Simulation summary

rVV10 run on MnCoSe2 (P-4m2), sheet, 3 layers (remark: doubtful) finished: WF = 4.4 eV
DFT (PBEsol) run on HfZrTi2As2 (I4mm), (100) surface, 7.5 Å film finished: WF = 3.8 eV
r2SCAN meta-GGA run on tetragonal ZrIn2Ga (I4/mmm, No. 139), (100) surface, slab thickness = 8.2 Å finished: WF = 4.3 eV
SOGGA run on tetragonal CaZn3Al (I4mm, No. 107), (100) surface, slab thickness = 6.2 Å finished: WF = 3.7 eV
optB88-vdW run on orthorhombic ZrTaC2 (Pmmn, No. 59), (010) surface, slab thickness = 9.1 Å (remark: doubtful) finished: WF = 3.6 eV
HSE06 hybrid DFT run on Rh2InP (Pmmn), (100) surface, 3.5 Å film (remark: doubtful) finished: WF = 4.5 eV
DFT (PBEsol) run on D019 La3Al, (0001) surface, slab thickness = 10.7 Å finished: WF = 3.3 eV
HSE03 run on monoclinic Cr2Hf2C3 (C2/m, No. 12), (001) surface, slab thickness = 4.8 Å (remark: doubtful) finished: WF = 3.8 eV
r2SCAN+D3(BJ) run on orthorhombic Cu2HgSiSe2Te2 (Fmm2, No. 42), (110) surface, slab thickness = 14.8 Å finished: WF = 5.4 eV
vdW-DF2 run on orthorhombic Ag5Cu (Amm2, No. 38), (010) surface, slab thickness = 8.4 Å finished: WF = 4.7 eV
optB86b-vdW run on tetragonal MgLa2P2 (P4/mbm, No. 127), (101) surface, slab thickness = 10.6 Å finished: WF = 3.2 eV
vdW-DF3-opt1 run on NiCu2Zn3 (P4/mmm), (101) surface, 10.4 Å film finished: WF = 4.6 eV
HSE06 hybrid DFT run on hexagonal Hf2As (P-62m, No. 189), (10-10) surface, slab thickness = 6.2 Å finished: WF = 3.7 eV
OFR2 run on tetragonal V5MoMn4 (P4/mmm, No. 123), (101) surface, slab thickness = 11.3 Å finished: WF = 4.0 eV
OFR2 run on VRh2, (100) film, about 10 Å thick, with Pt for the outermost Rh finished: WF = 4.7 eV
HSE06 hybrid DFT run on trigonal Mg7Pd2Ag (P3m1, No. 156), (11-20) surface, slab thickness = 9.2 Å finished: WF = 3.5 eV
DFT (PBEsol) run on Mg2LaZn2Sn2, slab model of the (11-20) surface, approximately 9 Å thick, indexed in the ordered unit cell, with Li on the outermost Mg sites finished: WF = 3.8 eV
DFT-LDA run on tetragonal ZrNb2N (P4/nmm, No. 129), (100) surface, slab thickness = 9.8 Å finished: WF = 3.1 eV
HSE06 hybrid DFT run on NiAs-type niobium(II) sulfide, (10-10) surface, slab thickness = 8.5 Å finished: WF = 4.2 eV
r2SCAN+D3(BJ) run on Mg3PtGa3Ge2 (P-62m), (10-10) surface, 11.7 Å film finished: WF = 3.8 eV
r2SCAN+SOC run on monoclinic Ta5Pt (C2/m, No. 12), (110) surface, slab thickness = 12.7 Å finished: WF = 3.8 eV
r2SCAN+SOC run on hexagonal HfMo2N3 (P6322, No. 182), (10-10) surface, slab thickness = 13.0 Å (remark: doubtful: the differences between the cells may be largely numerical noise or rounding) finished: WF = 3.4 eV
HSE06 hybrid DFT run on BaRuZnP, slab model of the (100) surface, roughly 8 angstroms thick, using the ordered phase's crystallographic axes finished: WF = 2.8 eV
HSE06 hybrid DFT run on tetragonal W4Rh5Zn (P4/mmm, No. 123), (110) surface, slab thickness = 7.8 Å finished: WF = 4.7 eV
BEEF-vdW run on hexagonal Ti5Co (P63/mmc, No. 194), (10-10) surface, slab thickness = 14.1 Å finished: WF = 3.9 eV
r2SCAN+SOC run on rhombohedral LaPd2Ga (R-3m, No. 166), (10-10) surface, slab thickness = 7.6 Å finished: WF = 3.2 eV
r2SCAN meta-GGA run on monoclinic HfVS2Se2 (Pm, No. 6), 2D form, 2L (remark: doubtful) finished: WF = 6.0 eV
HSE06 hybrid DFT run on rhombohedral SrLa2P (R3m, No. 160), (11-20) surface, slab thickness = 8.1 Å finished: WF = 2.6 eV
r2SCAN meta-GGA run on Y2Pt4InAl, (10-10) film, about 8 Å thick finished: WF = 3.8 eV
SCAN+rVV10 run on orthorhombic Ca2MgPd2 (Immm, No. 71), (010) surface, slab thickness = 11.7 Å finished: WF = 3.3 eV
HSE06 hybrid DFT run on L10 AuCu (P4/mmm), (101) surface, 11.1 Å film (remark: doubtful) finished: WF = 4.9 eV
r2SCAN meta-GGA run on orthorhombic CaRuGa2 (Pnma, No. 62), (001) surface, slab thickness = 8.8 Å finished: WF = 3.2 eV